Computed values

Task: estimate the B2GP-PLYP-D3(BJ)//ωB97X-D3(BJ) result for the gas-phase dissociation Zr(NMe2)(OH)2 → Zr(OH)2 + NMe2 (remark: not checked against measurements; a ground state's spin is unsure).
Answer: bond dissociation energy (BDE) at 0 K 4.14 eV

Q: What does r2SCAN-D4//ωB97X-D3(BJ) give for the gas-phase dissociation MoO2Cl2(OMe2) → MoO2Cl2 + Me2O (remark: not checked against measurements)?
A: The bond dissociation energy (BDE) at 0 K is 0.44 eV.

Q: What does PBE0-D3(BJ)//ωB97X-D3(BJ) give for the gas-phase dissociation TaCl(OMe) → Ta(OMe) + Cl (remark: not checked against measurements; a ground state's spin is unsure)?
A: The bond dissociation energy (BDE) at 0 K is 5.42 eV.

Q: What does B2GP-PLYP-D3(BJ)//ωB97X-D3(BJ) give for TaBr4 → TaBr3 + Br (gas phase) (remark: not checked against measurements; a ground state's spin is unsure)?
A: The bond dissociation energy (BDE) at 0 K is 3.98 eV.

Q: What does B2GP-PLYP-D3(BJ)//ωB97X-D3(BJ) give for gas-phase ZrCl4(AsH3) fragmentation yielding ZrCl4 and AsH3 (remark: not checked against measurements)?
A: The bond dissociation energy (BDE) at 0 K is 0.44 eV.

Q: What does PBE0-D3(BJ)//ωB97X-D3(BJ) give for the gas-phase dissociation VCl3(SMe) → VCl2(SMe) + Cl (remark: not checked against measurements)?
A: The bond dissociation energy (BDE) at 0 K is 3.30 eV.

Q: What does PBE0-D3(BJ)//ωB97X-D3(BJ) give for the gas-phase dissociation HNSi → SiN + H (parent molecule: iminosilylene) (remark: not checked against measurements)?
A: The bond dissociation energy (BDE) at 0 K is 5.32 eV.

Q: What does PBE0-D3(BJ)//ωB97X-D3(BJ) give for the gas-phase dissociation GeH2MeCl → GeHMeCl + H (remark: not checked against measurements)?
A: The bond dissociation energy (BDE) at 0 K is 3.38 eV.

Q: What does CCSD(T)//ωB97X-D3(BJ) give for the gas-phase dissociation BMe(PH3) → BMe + PH3 (remark: not checked against measurements; a ground state's spin is unsure)?
A: The bond dissociation energy (BDE) at 0 K is 0.01 eV.

Q: What does PBE0-D3(BJ)//ωB97X-D3(BJ) give for SiCl2Br2 → SiCl2Br + Br (gas phase) (remark: not checked against measurements)?
A: The bond dissociation energy (BDE) at 0 K is 3.78 eV.

Task: estimate the PBE0-D3(BJ)//ωB97X-D3(BJ) result for the gas-phase dissociation V(O)Me2 → VMe2 + O (remark: not checked against measurements).
Answer: bond dissociation energy (BDE) at 0 K 6.23 eV

Q: What does CCSD(T)//ωB97X-D3(BJ) give for the gas-phase dissociation TaMeCl3 → TaMeCl2 + Cl (remark: not checked against measurements; a ground state's spin is unsure)?
A: The bond dissociation energy (BDE) at 0 K is 4.58 eV.

Task: estimate the r2SCAN-D4//ωB97X-D3(BJ) result for the gas-phase dissociation IrMeCl2 → IrCl2 + CH3 (remark: not checked against measurements).
Answer: bond dissociation energy (BDE) at 0 K 2.36 eV

Q: What does B2GP-PLYP-D3(BJ)//ωB97X-D3(BJ) give for NCl2Br → NClBr + Cl (gas phase) (remark: not checked against measurements)?
A: The bond dissociation energy (BDE) at 0 K is 1.46 eV.

Task: estimate the r2SCAN-D4//ωB97X-D3(BJ) result for the gas-phase dissociation BH2I → BH2 + I (remark: not checked against measurements).
Answer: bond dissociation energy (BDE) at 0 K 3.63 eV

Task: estimate the r2SCAN-D4//ωB97X-D3(BJ) result for the gas-phase dissociation TaCl4I → TaCl4 + I (remark: not checked against measurements; includes a large, rough spin-orbit shift).
Answer: bond dissociation energy (BDE) at 0 K 2.27 eV